Q: What does r2SCAN give for Mg₂YCa [P4/mmm]?
A: The shear modulus G is 21.3 GPa, the Young's modulus E is 53.0 GPa, the Poisson's coefficient ν is 0.24, the D_calc is 2.51 g/cm^3, the K is 34.4 GPa and the universal anisotropic index is 2.4.

Task: estimate the HSE06 result for AlLiH₄ [I4₁/a].
Answer: computed energy gap 5.03 eV